Simulation summary

Within SCAN, SrCaTiSnO6 [I-4, No. 82] (remark: doubtful: it includes the strain energy of another functional's geometry) is found to have a ΔH_mix relative to SrCaTi2O6 (I-42m) and SrCaSn2O6 (I-42m) of 4.023 meV per atom.